First-principles data

With WC, we obtain for Br2 Cu2 Hg1 I2 (P1) a polycrystalline transverse sound velocity of 1.089 km/s and a θ_D from the mean sound velocity of 118.0 K.
With DFT (PBEsol), we obtain for ordered Zn0.25Hg0.75S0.25Se0.5Te0.25 (Pmm2) a polycrystalline transverse sound velocity of 1.490 km/s and a θ_D from the mean sound velocity of 165.8 K.